DFT results

RPBE//rev-vdW-DF2 run on Cp overlayer on the (100) face of rhodium, cell cross-section 1.82 nm^2 (remark: not checked against measurements) finished: mean formation energy per adsorbate (0.6 per nm², against CH4(g) and H2(g)) = 5.06 eV, mean formation energy per adsorbate (1.1 per nm², against CH4(g) and H2(g)) = 5.10 eV, mean formation energy per adsorbate (1.7 per nm², against CH4(g) and H2(g)) = 5.16 eV, mean formation energy per adsorbate (2.2 per nm², against CH4(g) and H2(g)) = 5.24 eV, mean formation energy per adsorbate (2.8 per nm², against CH4(g) and H2(g)) = 5.33 eV, mean formation energy per adsorbate (3.3 per nm², against CH4(g) and H2(g)) = 5.96 eV
optB88-vdW//rev-vdW-DF2 run on CN adsorbed on Ir(100), cell cross-section 1.19 nm^2 (remark: lies above a mixture of thinner and denser layers in rev-vdW-DF2) finished: mean formation energy per adsorbate (10.9 per nm², against CH4(g), NH3(g) and H2(g)) = 2.59 eV
optB88-vdW//rev-vdW-DF2 run on N adlayer on the mixed Al/Ru-terminated RuAl(110) surface, cell cross-section 1.01 nm^2 (remark: not checked against measurements; lies above a mixture of thinner and denser layers in rev-vdW-DF2) finished: mean formation energy per adsorbate (8.9 per nm², against N2(g)) = -0.30 eV, mean formation energy per adsorbate (9.9 per nm², against N2(g)) = -0.12 eV
optB88-vdW//rev-vdW-DF2 run on θ-CuAl₂(101) (Al/Cu termination) with a CH₃O adlayer, cell cross-section 1.41 nm^2 (remark: not checked against measurements; the surface itself rearranges) finished: mean formation energy per adsorbate (4.3 per nm², against CH4(g), H2O(g) and H2(g)) = -0.41 eV, mean formation energy per adsorbate (5.7 per nm², against CH4(g), H2O(g) and H2(g)) = -0.33 eV, mean formation energy per adsorbate (8.5 per nm², against CH4(g), H2O(g) and H2(g)) = -0.21 eV
optB88-vdW//rev-vdW-DF2 run on CH₃O overlayer on the Al/Cu-terminated η2-CuAl(001) surface, indexed with b < c < a, cell cross-section 1.23 nm^2 (remark: not checked against measurements) finished: mean formation energy per adsorbate (0.8 per nm², against CH4(g), H2O(g) and H2(g)) = -0.58 eV
r²SCAN+rVV10//rev-vdW-DF2 run on adlayer of CoCp on Co/Si-terminated CoSi2(110), cell cross-section 1.62 nm^2 (remark: not checked against measurements; a forced packing, past saturation) finished: mean formation energy per adsorbate (4.9 per nm², against Co(s), CH4(g) and H2(g)) = 6.39 eV
rev-vdW-DF2 run on P adlayer on the Al-terminated Ni₂Al₃(101̄1) surface, cell cross-section 1.21 nm^2 (remark: not checked against measurements) finished: mean formation energy per adsorbate (0.8 per nm², against PH3(g) and H2(g)) = -2.06 eV, mean formation energy per adsorbate (2.5 per nm², against PH3(g) and H2(g)) = -2.03 eV, mean formation energy per adsorbate (4.1 per nm², against PH3(g) and H2(g)) = -1.96 eV, mean formation energy per adsorbate (5.0 per nm², against PH3(g) and H2(g)) = -1.67 eV, mean formation energy per adsorbate (6.6 per nm², against PH3(g) and H2(g)) = -1.25 eV, mean formation energy per adsorbate (8.3 per nm², against PH3(g) and H2(g)) = -1.03 eV
RPBE//rev-vdW-DF2 run on adlayer of TiCp on Si/Ti-terminated Ti5Si3(0001), cell cross-section 1.44 nm^2 (remark: not checked against measurements; the program warned about an electronic state) finished: mean formation energy per adsorbate (0.7 per nm², against Ti(s), CH4(g) and H2(g)) = 4.40 eV, mean formation energy per adsorbate (1.4 per nm², against Ti(s), CH4(g) and H2(g)) = 4.61 eV, mean formation energy per adsorbate (2.8 per nm², against Ti(s), CH4(g) and H2(g)) = 4.80 eV
r²SCAN+rVV10//rev-vdW-DF2 run on adlayer of NiCp on Al-terminated NiAl(100), cell cross-section 1.0 nm^2 (remark: not checked against measurements) finished: mean formation energy per adsorbate (1.0 per nm², against Ni(s), CH4(g) and H2(g)) = 4.10 eV, mean formation energy per adsorbate (2.0 per nm², against Ni(s), CH4(g) and H2(g)) = 4.21 eV, mean formation energy per adsorbate (3.0 per nm², against Ni(s), CH4(g) and H2(g)) = 4.34 eV, mean formation energy per adsorbate (4.0 per nm², against Ni(s), CH4(g) and H2(g)) = 4.88 eV